WMo (space group Cmme) | DFT-PBEsol | average volume per atom: 16 Å3/atom
HgAlTlSnBr$_{4}$ (space group Cm) | PET-MAD-S 1.6 (machine-learned potential) | wavenumber of the lowest-lying optical phonon at the Brillouin zone centre (negative if imaginary): 21.89 cm⁻¹